| crystal | space group | case | method | remark | result | observed |
|---|---|---|---|---|---|---|
| VTeSe4 | P-1 | sheet, 1 layer | HSE06+D3(BJ) | doubtful: this k-mesh is coarse for a metal | CBM depth below vacuum 4.89 eV | - |
| Zr2TiSiO8 | Cmm2 | Nb substituting for Zr (site 1 of 2), 1 in 8 | HSE | - | calculated max. energy gap near EF 2.046 eV; calculated E_LUMO − E_HOMO 2.046 eV; net spin magnetic moment per cell 1 μ_B; maximum atom-resolved spin moment 0.562 μ_B | - |
| TaRuSi | P21/m | (010) surface, 5.6 Å film | r²SCAN | - | work function 4.60 eV | - |
| Pt3Pd2 | - | (110) thin film, around 8 Å thick, {100} surface in the parent cubic setting, substitutional Au on the outermost Pd sites | GGA-PBEsol | - | mean density of states in a window of roughly ±0.2 eV centred on EF 1.507 states/eV per atom | - |
| TaMoS3Te | P2/m, monoclinic | two-dimensional crystal, 1 monolayer | r²SCAN+rVV10 | - | mean distance to the closest neighbouring atom 2.471 Å; thickness excluding van der Waals radii 3.596 Å; lattice parameter a 3.233 Å; unit cell dimension b 5.817 Å | - |
| InPd2SbBi | C2/m | - | PET-OMat-S (machine-learned potential) | - | θD from the mean sound velocity 181.7 K | - |
| Fe2CoNi3(100) | Cmmm, orthorhombic | film thickness 6.9 Å | HSE | - | work function 4.37 eV | - |
| Hf8C4N3 | C2/m, monoclinic | neutral vacant hafnium site (next to 2 C and 3 N), 30-atom simulation cell, with respect to the elemental phases | r²SCAN | - | E_f 4.34 eV | - |
| YIr4Ga6 | - | (001) thin film, thickness: approx. 9 Å, indexing: ordered cell | r²SCAN | - | mean density of states in a window of roughly ±0.2 eV centred on EF 0.490 states/eV per atom | - |
| Sc8Ta | I4/mmm, tetragonal | - | GGA-PBEsol | - | formation energy from the elements 0.09 eV per atom | - |
| chromium disilicide | Fddd, orthorhombic | - | HSE | - | calculated smallest valence-to-conduction band gap at the same k-point 1.033 eV | CrSi2 (P6222): smallest direct gap 0.67 eV (optical absorption) |
| CoNi3Cu2(0001) | P-3m1, trigonal | film thickness 12.2 Å | HSE | - | net magnetization 0.73 Bohr magnetons per atom | - |